Computed values

We ran DFT-r2SCAN on Sr4TiCoO8 (space group Cmmm) and found that its largest spin moment on one atom is 0.860 μB.

We ran DFT-HSE06 on CrRh2Sn (space group I4/mmm) and found that its net moment is 0.00 μB per atom.